{"compound": "rutile TiO2", "system": "Tc(Ti), charge +1, spin 1, about C2 symmetry, nucleus: Ti with 6 O at 1.93 to 1.99 Å, 3.58 Å from the atom with the most spin, mean of 2 alike", "method": "r²SCAN on HSE06 geometries", "remark": "not checked against measurements", "quadrupole coupling constant eQV_zz/h for titanium-47 [MHz]": -16.7}